When IrNi5 (Amm2) is calculated with MS-PBEl (remark: doubtful: it includes the strain energy of another functional's geometry), the ΔHf is 0.06 eV per atom.
When FePd₃Au (C2/c) is calculated with PBEsol+DMFT, the maximum dynamically screened moment of a d shell in the paramagnetic state is 2.969 μB and the max. d-shell μ_inst is 3.066 μB.
When the (100) surface of Pt5Zn2Al (Pbam) (8.1 Å film) is calculated with PET-OMat-S (machine-learned potential), the E_surf is 1.64 J/m^2.
When MgRuAs (P4/nmm) is calculated with DFT-PBEsol, the density of states N(E) averaged over approximately EF ± 0.4 eV is 0.490 states/eV per atom.
When a neutral Ni-on-P antisite in CeNi2P2 (I4/mmm) (25-atom cell) is calculated with DFT (r2SCAN) (remark: doubtful: the average over energy may be far from the value at the Fermi level itself, and can even change the other way), the density of states N(E) averaged over approximately EF ± 0.4 eV is 1.257 states/eV per atom.
We ran DFT (r2SCAN) on a neutral vacancy on the magnesium sublattice (site 3 of 5) in ordered Mg₇In₀.₅Ga₀.₅ (P4/mmm) (64-atom cell, from the pure elements) (remark: doubtful) and found that its formation energy E_f is 0.52 eV.
We ran DFT (r2SCAN) on SrMgAlSi3 (P3m1) and found that its density of states N(E) averaged over approximately EF ± 0.4 eV is 0.344 states/eV per atom and its energy of mixing ΔE_mix (reference states: SrMgSi₄ and SrMgAl₄, both in space group P6/mmm) is -49.40 meV per atom.
When an aluminum-on-indium substitution in InTe-II (1 in 16) is calculated with PET-OMat-S (machine-learned potential), the energy of substitution is 0.27 eV.